Computed values

Q: What does rev-vdW-DF2 give for Ir2Rh4Al3Ga3 (Pmmm, No. 47) (remark: doubtful: the average over energy may be far from the value at the Fermi level itself, and can even change the other way)?
A: The DOS near EF (about ±0.4 eV) is 0.383 states/eV per atom.